| Crystal | Space group | System | Theory | Electron effective mass m* [mₑ] |
|---|---|---|---|---|
| Ba2ZrTiO6 | Fm-3m | -1% uniaxial strain along [110] | LDA | 0.56 |